DFT results

At the r²SCAN-D4/SMD//B3LYP-D4 with no outer waters level, the cathodic half-reaction [TeO$_2$(OH)$_4$]²⁻ + 2 H⁺ + 2 e⁻ → [TeO$_3$]²⁻ + 3 H$_2$O in aqueous medium (remark: the same calculation in ωB97M-V/SMD missed its lab check; the method's mean absolute error on like measurements is 0.26 V) shows a standard reduction potential vs SHE of 0.80 V.
At the ωB97M-V/SMD//B3LYP-D4 with 12 explicit outer waters level, the aqueous half-reaction [WO2F2(OH)(H2O)]⁻ + H⁺ + e⁻ ⇌ [WOF2(OH)2]⁻ + H2O (remark: the method's mean absolute error on like measurements is 0.19 V) shows a standard reduction potential vs SHE of -0.57 V.
At the LC-ωPBE-D3(BJ)/SMD//B3LYP-D4 with no outer waters and a literature proton hydration energy level, the aqueous [VOF(OH)(H$_2$O)$_3$]/[VF(OH)$_3$(H$_2$O)]⁻ couple with release of H$_2$O (remark: the same calculation in ωB97M-V/SMD missed its lab check; the method's mean absolute error on like measurements is 0.44 V) shows a standard reduction potential vs SHE of -0.01 V.
At the PBE0-D3(BJ)/SMD//B3LYP-D4 with 12 explicit outer waters level, [Ni(HO$_2$)(H$_2$O)$_5$]²⁺(aq) + e⁻ ⇌ [Ni(HO$_2$)(H$_2$O)$_5$]⁺(aq) (ligand, in any protonation state: peroxide) (remark: the method's mean absolute error on like measurements is 0.19 V; a ligand is largely a radical, so the oxidation state is only formal) shows a standard reduction potential vs SHE of 1.06 V.
According to ωB97M-V/C-PCM//B3LYP-D4 with no outer waters and a literature proton hydration energy, the one-electron reduction of aqueous [Cu(H$_2$O$_2$)(O$_2$)(H$_2$O)$_4$]⁺ to neutral [Cu(HO$_2$)$_2$(H$_2$O)$_3$] with release of H$_2$O (ligand, in any protonation state: peroxide) (remark: the same calculation in ωB97M-V/SMD missed its lab check; a ligand is largely a radical, so the oxidation state is only formal) has a standard reduction potential vs SHE of 0.68 V.